Calculated properties

Crystal & Symmetry & Method & Result \\
\hline
InS & I4/mmm & HSE06 + SOC & undoped conductivity over relaxation time (300 K) 1.6e-05 ×10¹⁸ per Ω m s; undoped conductivity over relaxation time (600 K) 0.020 ×10¹⁸ per Ω m s; undoped conductivity over relaxation time (900 K) 0.28 ×10¹⁸ per Ω m s \\
La3Si3Cl2 & C2/m & HSE06 + SOC & undoped conductivity over relaxation time (third, 300 K) 11 ×10¹⁸ per Ω m s; undoped conductivity over relaxation time (third, 600 K) 9.6 ×10¹⁸ per Ω m s; undoped conductivity over relaxation time (third, 900 K) 8.8 ×10¹⁸ per Ω m s \\